Calculated properties

According to HSE06, the (100) surface plane of Ag2CuVTe4 (space group P-42m, #111) (top layer a half-occupied layer of Ag, then 2 Te, from the bulk band edges) has an IP of 4.39 eV.

At the r²SCAN+rVV10 level, the (101) surface plane of Cu2ZnGaTe4 (space group I-42m, #121) (top layer Zn, then Te and, on the other side, top layer Te, then Cu, Te and Ga) shows an average surface energy of 0.65 J/m² and a mean surface stress (f_xx + f_yy)/2 (tension positive) of 0.3 N/m.

According to r²SCAN+rVV10 with HSE06 band edges, N substituting for O (N_O) in C15H10CdO6 (space group P2/c, #13) (on the 4g position, fractional coordinates 0.07, 0.16, 0.97) has a charge-state transition level (0/-) referenced to the VBM of 1.74 eV and a charge-state transition level (0/-) under the CBM of 1.57 eV.

According to HSE06, an interstitial H atom (H_i) in Sm(SeO3)Cl (space group Pnma, #62) (remark: 4f levels left out) has a charge-state transition level (+/0) referenced to the VBM of 3.53 eV, a charge-state transition level (+/0) under the CBM of 2.51 eV, a charge-state transition level (0/-) referenced to the VBM of 3.90 eV and a charge-state transition level (0/-) under the CBM of 2.14 eV.

At the HSE06 level, antisite P on the Zn sublattice (P_Zn) in chalcopyrite ZnSiP2 (space group I-42d, #122) shows a charge-state transition level (3+/2+) referenced to the VBM of 0.20 eV, a charge-state transition level (3+/2+) under the CBM of 1.79 eV, a charge-state transition level (2+/+) referenced to the VBM of 0.57 eV, a charge-state transition level (2+/+) under the CBM of 1.42 eV, a charge-state transition level (+/0) referenced to the VBM of 1.36 eV and a charge-state transition level (+/0) under the CBM of 0.63 eV.

At the r²SCAN with HSE06 band edges level, antisite S on the In sublattice (S_In) in spinel MgIn2S4 (remark: further charges may be stable) shows a ZPL position for electron capture by a center of charge +1 of 1.48 eV, a Franck-Condon shift d_FC for capture of an electron by a center of charge +1 of 1.26 eV, an avg. phonon energy (e⁻ capture at q = +1) of 17 meV, a lower bound on the Huang–Rhys factor S for electron capture in charge state +1 of 75.8 and a classical electron capture barrier ΔE_b (initial charge +1) of 0.01 eV.

At the r2SCAN level, the (100) surface plane of CsVO2(SeO3) (space group P21, #4) (top layer O, then O and Se, from the bulk band edges) shows an IP of 6.94 eV.

At the r²SCAN+rVV10 with HSE06 band edges level, I substituting for Se (I_Se) in Mg2P2Se6 (space group R-3, #148) shows a zero-phonon line energy E_ZPL for capture of a hole by the defect with charge 0 of 1.55 eV, a lattice relaxation energy for hole capture by the 0 charge state of 0.58 eV, a mean phonon energy ħω for hole capture at q = 0 of 18 meV, a HR factor S, lower limit (h⁺ capture, charge state 0) of 32.2, a crossing-point barrier for nonradiative multiphonon hole capture by the center in charge state 0 of 0.41 eV and a photoluminescence peak energy for radiative recombination of a valence-band hole with the defect in charge state 0 of 0.98 eV.

According to r2SCAN, a dilute Sb dopant in Sc6In2O (space group Fm-3m, #225) (remark: it replaces In) has an enthalpy of solution at saturation of 0.57 eV and a solute relaxation volume of -1.4 Å³ per solute atom.

At the HSE06 level, Ga on Zn's site next to Zn on Ga's site in InGaZnO4 (space group P2/m) (an ordered alloy) shows a defect magnetic moment μ in the q = +1 state of 1 Bohr magnetons and a defect magnetic moment μ in the q = 0 state of 0 Bohr magnetons.

According to r²SCAN+rVV10 with HSE06 band edges, In substituting for Cd (In_Cd) in ordered CdTe0.25Se0.75 (space group P-43m, #215) (under the most favorable growth conditions for the defect) (remark: further charges may be stable) has a defect formation energy at mid-gap of -0.38 eV.

At the r²SCAN+rVV10 with HSE06 band edges level, Co substituting for Mg (Co_Mg) in ordered Mg0.5Cd0.5Te (space group Pmc21, #26) (under the most favorable growth conditions for the defect) shows a defect formation energy of the +2 charge state for E_F at the valence band edge of 1.09 eV, a defect formation energy of the +1 charge state for E_F at the valence band edge of 0.57 eV, a defect formation energy of the 0 charge state for E_F at the valence band edge of 0.54 eV and a defect formation energy of the -1 charge state for E_F at the valence band edge of 2.42 eV.

At the r²SCAN+rVV10 level, a disordered solid solution of ZnTe0.622Se0.378 (space group F-43m, #216) shows an E_form of -0.63 eV atom⁻¹.

According to HSE06, the (110) surface plane of CuInSiS4 (space group I-4, #82) (top layer S, then CuIn, from the bulk band edges) has an IP of 7.12 eV.

At the r²SCAN+rVV10 level, RhGe2Te2Se2 (space group C2/m) shows a bulk layer spacing d of 7.77 Å and a minimum interlayer atom–atom distance of 3.38 Å.

At the r²SCAN+rVV10 level, a neutral vacancy on the Zn sublattice (V_Zn) in ordered ZnTe0.5Se0.5 (space group P-4m2, #115) (Zn-rich) shows a ΔE_f of 2.74 eV.

At the r²SCAN with HSE06 band edges level, Al on Si's site in La2Si2O7 (space group C2/m) (in the growth that favours it most) shows a defect formation energy at mid-gap of 0.29 eV.

According to r²SCAN+rVV10 with HSE06 band edges, antisite Cs on the Cd sublattice (Cs_Cd) in Cs2CdSn3Se8 (space group P212121, #19) (under the most favorable growth conditions for the defect) has a defect formation energy of the +3 charge state for E_F at the valence band edge of 1.04 eV, a defect formation energy of the +1 charge state for E_F at the valence band edge of 1.41 eV, a defect formation energy of the 0 charge state for E_F at the valence band edge of 2.25 eV and a defect formation energy of the -1 charge state for E_F at the valence band edge of 3.28 eV.

At the r²SCAN+rVV10 with HSE06 band edges level, In on Zn's site in AgZnInTe3 (space group Cm) (in the growth that favours it most) shows a defect formation energy of the +1 charge state for E_F at the valence band edge of -0.21 eV, a defect formation energy of the 0 charge state for E_F at the valence band edge of 0.80 eV and a defect formation energy of the -1 charge state for E_F at the valence band edge of 2.27 eV.

According to r2SCAN, C on O's site next to C on O's site in α-quartz SiO2 (space group P3221) (remark: the host may rearrange around C_O–C_O(+2)) has a metastable charge-state transition level (2+/+) referenced to the VBM of 1.28 eV.

At the r2SCAN level, the (20-1) surface of IrTe2 (space group C2/m) (ending in Te over Te and Ir) shows a mean of the two principal surface stresses (tension positive) of 0.9 N/m.

At the r²SCAN+rVV10 level, C8H6FKO3 (space group P21/c, #14) shows an energy cost of exfoliation per unit area (ΔE_exf) of 10.9 meV/Å², an exfoliation energy of 7 meV per atom, a rigid-layer exfoliation energy of 13.7 meV/Å², a depth of the monolayer valence band maximum below the vacuum level of 6.40 eV and an electron affinity (EA) of a single layer of 2.54 eV.

According to r2SCAN, a neutral Ta vacancy in TaPt3 (space group Pmmn) (Ta-rich) has an unrelaxed defect formation energy of 4.15 eV and a ΔM_tot of 0.0 Bohr magnetons.

At the r²SCAN with HSE06 band edges level, Bi on Y's site in YBiO3 (space group Pnma) (remark: further charges may be stable) shows a ZPL position for electron capture by a center of charge +2 of 3.18 eV, a Franck-Condon shift d_FC for capture of an electron by a center of charge +2 of 1.09 eV, an avg. phonon energy (e⁻ capture at q = +2) of 67 meV, a lower bound on the Huang–Rhys factor S for electron capture in charge state +2 of 16.3, a classical electron capture barrier ΔE_b (initial charge +2) of 1.01 eV and an emission peak energy for radiative electron capture in charge state +2 of 2.10 eV.